Simulation summary

Q: What does r2SCAN meta-GGA give for Na at an interstitial site in zinc-blende cadmium monosulfide (space group F-43m)?
A: The Bader charge of the Na atom in charge state +1 is 0.82 e.

Task: estimate the r²SCAN+rVV10 result for Na at an interstitial site in 1T-hafnium(IV) sulfide (space group P-3m1).
Answer: Bader charge of the Na atom in charge state +1 0.84 e

Q: What does r2SCAN meta-GGA give for Na at an interstitial site in ferroelectric orthorhombic hafnium(IV) oxide (remark: this charge state isn't settled)?
A: The Bader charge of the Na atom in charge state -1 is 0.81 e.

Q: What does r²SCAN+rVV10 give for Na incorporated on the Al sublattice in zinc-blende aluminium antimonide (remark: this charge state isn't settled)?
A: The Bader charge of the Na atom in charge state 0 is 0.81 e.